DFT results

## interstitial C at the asymmetric 70° grain boundary (10 -6 -4 1)/(8 -6 -2 -9) in hcp Ru, site ranked 19 of 94 from the most stable by a learned potential, 0.99 solute atoms per nm²
PBEsol + Landauer transport results
remark: the same calculation in r2SCAN missed its lab check on pure metals' clean boundaries
specific resistance added to the clean boundary's: 0.078 fΩ m²
specific resistance: 0.841 fΩ m²
mean electron reflection probability (incident from the (10 -6 -4 1) grain): 54.1 %
mean electron reflection probability (incident from the (8 -6 -2 -9) grain): 59.7 %
Landauer conductance per area: 0.6769 ×10¹⁵ S/m²

## Ni at the Σ9 symmetric tilt GB in bcc Mo with boundary plane (114) and tilt axis [1-10], solute in place of Mo, solute density per area 1.19 nm⁻²
LAK + Landauer transport results
remark: the same calculation in r2SCAN missed its lab check on pure metals' clean boundaries
specific resistance added to the clean boundary's: -0.034 fΩ m²
specific resistance: 0.922 fΩ m²
mean electron reflection probability: 52.2 %
Landauer conductance per area: 0.5662 ×10¹⁵ S/m²

## interstitial H solute at the asymmetric 52.2° Σ75 (3 -4 0)/(2 -11 10) boundary in fcc Cu, MLIP stability rank 2/151 (rank 1 most stable), solute coverage 1.04 atoms/nm²
r²SCAN + Landauer transport results
remark: this method missed its lab check on pure metals' clean boundaries
specific resistance added to the clean boundary's: 0.027 fΩ m²
specific resistance: 0.222 fΩ m²
mean electron reflection probability: 20.6 %
Landauer conductance per area: 0.9272 ×10¹⁵ S/m²